First-principles data

At the a mean-field microkinetic model on rev-vdW-DF2 (worse than guessing on published processes) level, thermal ALD of Mo on Mo(110) from MoCl5, then Si2H6 (doses: 10 Pa for 2 s then 100 Pa for 10 s, with 5 s purges) (remark: this model missed its lab check; some by-products' volatility is assumed; by-products leave only because the model's crowding weakens their binding; self-limited growth) shows a net Mo growth per cycle at 400 °C of 0.32 atoms/nm². According to a mean-field microkinetic model on r²SCAN+rVV10//rev-vdW-DF2 (worse than guessing on published processes), thermal ALD of Mo3Si on Si-terminated Mo3Si(110) from MoH2Cp2, then SiH3N(CH3)2 (doses: 10 Pa for 2 s then 100 Pa for 10 s, with 5 s purges) (remark: this model missed its lab check; growth from the precursor alone may be false; the model has no sink for the precursor's carbon, so any that stays limits growth; no growth of Mo3Si, with solid SiC favoured; that may be false, as this functional puts deposition too far uphill) has a net Mo growth per cycle at 100 °C of 0.00 atoms/nm², a net Si growth per cycle at 100 °C of 0.00 atoms/nm², a net Mo growth per cycle at 200 °C of 0.00 atoms/nm², a net Si growth per cycle at 200 °C of 0.00 atoms/nm², a net Mo growth per cycle at 400 °C of 0.00 atoms/nm² and a net Si growth per cycle at 400 °C of 0.00 atoms/nm². At the a mean-field microkinetic model on r²SCAN+rVV10//rev-vdW-DF2 (worse than guessing on published processes) level, thermal atomic layer deposition of MoSi2 on Si-terminated tetragonal MoSi2(112) using Mo((CH3)3CN)2(N(CH3)2)2 followed by SiH2I2 (doses: 10 Pa for 2 s then 100 Pa for 10 s, with 5 s purges) (remark: this model missed its lab check; growth from the precursor alone may be false; the model has no sink for the precursor's carbon, so any that stays limits growth; saturation is unsure, as dense layers rebuild the surface; no growth of MoSi2, with solid Si3N4 favoured; that may be false, as this functional puts deposition too far uphill; not yet steady) shows a net Mo growth per cycle at 200 °C of 0.00 atoms/nm², a net Si growth per cycle at 200 °C of 0.00 atoms/nm², a net Mo growth per cycle at 400 °C of 0.00 atoms/nm² and a net Si growth per cycle at 400 °C of 0.00 atoms/nm².